First-principles data

According to r2SCAN+rVV10, GaN(10-10) terminated with one F per top Ga and one H per top N, after adsorption of 4.1 HF per nm² (0.99 nm² cell) (remark: a rebuilt layer, which a real surface needn't reach) has an initial mean Bader charge of surface N later bonded to 1 added H of -1.63 e, an average Bader charge on surface N atoms with 1 added H, after surface modification of -1.48 e, an average initial length of the N–Ga back bonds left unbroken by the modification, for surface N atoms that bond to 1 added H of 1.936 Å and a mean d(N–Ga) of intact back bonds, post-modification, surface N with 1 added H of 1.943 Å.